DFT results

the gas-phase reaction MgBr2 + NH3 → MgBr(NH2) + HBr by ωB97M-V//PBE0-D3(BJ) (remark: not checked against measurements) -> reaction enthalpy at 298 K 136.8 kJ/mol, Gibbs energy of reaction at 298 K and 1 bar 132 kJ/mol, Gibbs energy of reaction at 500 K and 1 bar 128 kJ/mol, Gibbs energy of reaction at 700 K and 1 bar 124 kJ/mol
Si(111), with one Cl on each top Si atom, etch step F(g) → F (on its neighbour Si), with the surface's Si-Si parted (the first reaction of F• near the Si-Si back bond of (*Si)2SiCl2; once the site has reacted with 1 Cl2), 1.15 nm² cell by HSE06-D3(BJ)//r2SCAN+rVV10 (remark: this method missed its lab check on barriers; a barrierless path may exist; an adsorbed atom starts beneath the surface; another bond may react more easily; includes the strain of a crowded layer; its electronic state is in doubt; semilocal DFT tends to lower or remove radicals' barriers; the etchant has already bound at the start; the saddle may be that of another motion) -> activation barrier (from the start of the path) 0.49 eV, transition-state energy (relative to the separated reactants) -1.99 eV
clean Cu(111), ordered monolayer of the carboxylic acid C5H10O2 (R-COOH → RCOO* + ½ H2, R = butyl), surface density 4.55 molecules per nm², 1 in each cell by r2SCAN+rVV10 on rev-vdW-DF2 geometries (remark: not checked against measurements) -> reaction energy per molecule (from the uncoated surface and the gas, negative if favourable) -1.10 eV, work function of the uncoated surface 4.94 eV
vacuum-separated HfO₂ (101) slab containing 5 cation planes and constructed from the non-centrosymmetric orthorhombic structure (space group Pca2_1), bulk P ∥ c, clean slab by r2SCAN+rVV10 (remark: the same calculation in HSE06 missed its lab check; it may have no barrier to the lower form; only metastable; the k-mesh can miss a band edge) -> ionisation energy (from the bulk band edge, polarization's positive face) 6.18 eV, ionisation energy (from the bulk band edge, polarization's negative face) 7.38 eV
clean Mo(110), surface Mo atom (bonded to 10 Mo, and to N of the adsorbate; 0.1 Å above the adsorbate-free surface's top heavy atom; one of 2 alike) beside reacted Sn(NMe2)4 (split into C4H12N2Sn (on Mo) and 2 × C2H6N (on Mo)), θ = 0.89 nm⁻² by RPBE ΔSCF on r2SCAN+rVV10 geometries (remark: its lab check passed, but had no case like this; other products may be lower) -> core-level Mo 3d5/2 binding energy (from the Fermi level, calibrated to one measured line) 227.72 eV, core-level Mo 3d5/2 binding-energy shift (relative to the substrate's own line) -0.18 eV
CH₂OH adsorbed on the Al/Ir termination of IrAl(110) by optB88-vdW//rev-vdW-DF2 (remark: the same calculation in rev-vdW-DF2 missed its lab check) -> formation energy (against CH4(g), H2O(g) and H2(g)) 0.69 eV
dissociation of gaseous Ni(CO)₄ into Ni(CO)₃ and CO by CCSD(T)//ωB97X-D3(BJ) (remark: not checked against measurements) -> bond dissociation energy at 0 K 1.31 eV
(111) CaF₂, ligand transfer F* + BCl3 → Cl* + BFCl2, which hands Cl to a top Ca atom (originally bonded to 7 F), 1.52 nm² surface cell by rev-vdW-DF2//r2SCAN+rVV10 (remark: not checked against measurements) -> adsorption energy before reaction (negative if bound) -1.06 eV, reaction energy (from the separated reactants to the separated products) -0.66 eV, reaction energy (from the separated reactants to the adsorbed products, before desorption) -0.90 eV, desorption energy of the gaseous product 0.24 eV